First-principles data

Compound  Symmetry  System  Functional  Remark  B_0 [GPa]
tetragonal MgTlAlTe4  I-4  on the lattice of MgInAlTe4  PBEsol  -  28
tetragonal Mn5Mo2  I4/mmm  -  PBEsol  doubtful  155
cubic ordered CsCd0.5Zn0.5F3  Fm-3m  -  optB88-vdW  doubtful: the differences between the cells may be largely numerical noise or rounding  66
Hf4N3  C2/m  -  PBEsol  -  233
MnAu2  I4/mmm  -  r2SCAN  -  130
In8Bi2AsP3  Pm  -  r2SCAN  -  54
hexagonal Sn2Te  P6_3/mmc  -  HSE06  -  46
hexagonal LaZnP  P6_3/mmc  -  PET-OMAD-S (machine-learned potential)  -  84
cubic TaMoNiAl  F-43m  -  PBEsol  -  199
rhombohedral Ta2W3Mo2  R-3m  -  PET-OMat-S (machine-learned potential)  -  253
trigonal HfMo2Si3C6  P3m1  -  PET-OMat-S (machine-learned potential)  -  188
cubic NiAg7  Fm-3m  -  MACE-MPA-0 (machine-learned potential)  -  91
cubic Nb2MoNi  Fm-3m  -  PET-OMat-S (machine-learned potential)  -  183
PdP2  Pa-3  -  PBEsol  -  161
UPdAs2  P4/nmm  -  PBEsol  -  132
tetragonal RhNi3Al4  P4/mmm  -  PET-OMat-S (machine-learned potential)  -  164
cubic Fe3Ge  Fm-3m  -  MACE-MPA-0 (machine-learned potential)  -  187
Sr3Zn2P4  C2/m  -  PET-MAD-S 1.6 (machine-learned potential)  -  55
hexagonal CaHOBr  P6_3mc  -  MACE-MPA-0 (machine-learned potential)  -  45
cubic Sc2Ni6B  Fm-3m  -  PET-OMat-S (machine-learned potential)  -  162
hexagonal Hf3Rh2CoAl3  P-62m  -  SevenNet-0 (machine-learned potential)  doubtful: it relaxed to a cell whose proportions differ from the given one's by over 8%  148
Y2Zn2Cd  P4/mbm  on the lattice of Y2Zn2In  PBEsol  -  67
MnCo2Ni  P4/mmm  -  PBEsol  not the ground state; doubtful  278
orthorhombic Li2CaPH  Cmcm  -  SevenNet-0 (machine-learned potential)  -  48